Calculated properties

orthorhombic Al<sub>6</sub>Os<sub>3</sub>Ti<sub>2</sub>Hf (Imm2) was studied in MACE-MPA-0 (machine-learned potential) (remark: doubtful: it relaxed to a cell whose proportions differ from the given one's by over 8%), where its E<sub>f</sub> equals -0.43 eV per atom.
Within OFR2, rhombohedral AlTi<sub>2</sub>C (R3m) is found to have an E<sub>f</sub> of -0.78 eV per atom.
Within PBEsol, trigonal ordered CdBeS<sub>0.5</sub>Se<sub>1.5</sub> (P3m1) is found to have an E<sub>f</sub> of -0.63 eV per atom.
monoclinic HfSi<sub>2</sub>Ge<sub>3</sub>N<sub>8</sub> (C2/m) was studied in WC (remark: doubtful: it includes the strain energy of another functional's geometry), where its E<sub>f</sub> equals -0.54 eV per atom.
tetragonal AlCuCl<sub>4</sub> (I-4) was studied in HSE06, where its E<sub>f</sub> equals -1.34 eV per atom.
hexagonal CuBaGe (P6<sub>3</sub>/mmc) was studied in LDA, where its E<sub>f</sub> equals -0.36 eV per atom.
Within r2SCAN, Zr4TiZn (P4/mmm) is found to have an E<sub>f</sub> of -0.05 eV per atom.
rhombohedral PbCu<sub>5</sub> (R32) was studied in PBEsol, where its E<sub>f</sub> equals 0.20 eV per atom.